DFT results

Pt₃Cu₄Be₁₆Ge (platinum copper beryllium germanide) (space group P4̄3m, cubic); DFT (r2SCAN); lowest optical phonon frequency at Γ 100 cm⁻¹; highest Γ-point phonon frequency without LO–TO splitting 823 cm⁻¹
Cd₁₄SnSe₁₆ (cadmium tin selenide) (space group Cm, monoclinic); r²SCAN+rVV10; lowest optical phonon frequency at Γ 29 cm⁻¹; maximum zone-center phonon frequency with LO-TO splitting 243 cm⁻¹